First-principles data

## CaI2/PtSe2 heterobilayer
r2SCAN+rVV10 with HSE06 band edges results
barrier height for electrons going from PtSe2 to CaI2: 1.65 eV

## MoTe2/PbI2 heterobilayer
r2SCAN+rVV10 with HSE06 band edges results
barrier height for electrons going from PbI2 to MoTe2: 0.543 eV

## PtS2 on PdSe2
r2SCAN+rVV10 with HSE06 band edges results
barrier height for electrons going from PdSe2 to PtS2: -0.451 eV

## PtSeS/In2Se3-tet heterobilayer
r2SCAN+rVV10 with HSE06 band edges results
barrier height for electrons going from In2Se3-tet to PtSeS: -0.558 eV

## SnS2/PtO2 heterobilayer
r2SCAN+rVV10 with HSE06 band edges results
barrier height for electrons going from PtO2 to SnS2: -0.163 eV

## PbFI on GeH
r2SCAN+rVV10 with HSE06 band edges results
barrier height for electrons going from GeH to PbFI: -1.03 eV

## MoTe2/InSe heterobilayer
r2SCAN+rVV10 with HSE06 band edges results
barrier height for electrons going from InSe to MoTe2: 0.290 eV

## PtS2 on Mo0.75W0.25Te2
r2SCAN+rVV10 with HSE06 band edges results
barrier height for electrons going from Mo0.75W0.25Te2 to PtS2: -0.494 eV

## In2Se3-oct on GeSe
r2SCAN+rVV10 with HSE06 band edges results
remark: unreliable, as it has next to no gap
barrier height for electrons going from GeSe to In2Se3-oct: -1.56 eV

## MoSSe on Mo0.25W0.75Te2
r2SCAN+rVV10 with HSE06 band edges results
barrier height for electrons going from Mo0.25W0.75Te2 to MoSSe: -0.00934 eV

## MgCl2 on MoSi2N4
r2SCAN+rVV10 with HSE06 band edges results
barrier height for electrons going from MoSi2N4 to MgCl2: 1.79 eV

## InSe on MoS2
r2SCAN+rVV10 with HSE06 band edges results
barrier height for electrons going from MoS2 to InSe: 0.111 eV

## MoxW1−xSe2 (x = 0.5)/PtSe2 heterobilayer
r2SCAN+rVV10 with HSE06 band edges results
barrier height for electrons going from PtSe2 to Mo0.5W0.5Se2: 0.399 eV

## MoSSe/PtTeS heterobilayer
r2SCAN+rVV10 with HSE06 band edges results
barrier height for electrons going from PtTeS to MoSSe: 1.45 eV

## BN on SnSe2
r2SCAN+rVV10 with HSE06 band edges results
barrier height for electrons going from SnSe2 to BN: 3.97 eV

## BiOCl/PtSeTe heterobilayer
r2SCAN+rVV10 with HSE06 band edges results
barrier height for electrons going from PtSeTe to BiOCl: -0.937 eV

## ZrSe3/GaS heterobilayer
r2SCAN+rVV10 with HSE06 band edges results
barrier height for electrons going from GaS to ZrSe3: -1.03 eV

## arsenene/GaSe heterobilayer
r2SCAN+rVV10 with HSE06 band edges results
barrier height for electrons going from GaSe to arsenene: -0.197 eV

## Mg(OH)2/MoxW1−xS2 (x = 0.5) heterobilayer
r2SCAN+rVV10 with HSE06 band edges results
barrier height for electrons going from Mo0.5W0.5S2 to Mg(OH)2: 3.01 eV

## SbI3 on PtSeTe
r2SCAN+rVV10 with HSE06 band edges results
barrier height for electrons going from PtSeTe to SbI3: -0.302 eV

## CdI2/PtTeS heterobilayer
r2SCAN+rVV10 with HSE06 band edges results
barrier height for electrons going from PtTeS to CdI2: 1.64 eV

## HgI2/MgAl2Se4 heterobilayer
r2SCAN+rVV10 with HSE06 band edges results
barrier height for electrons going from MgAl2Se4 to HgI2: -0.629 eV

## MoO3/BiOI heterobilayer
r2SCAN+rVV10 with HSE06 band edges results
remark: unreliable, as it has next to no gap
barrier height for electrons going from BiOI to MoO3: -1.28 eV

## CaFI/PtTe2 heterobilayer
r2SCAN+rVV10 with HSE06 band edges results
barrier height for electrons going from PtTe2 to CaFI: 2.04 eV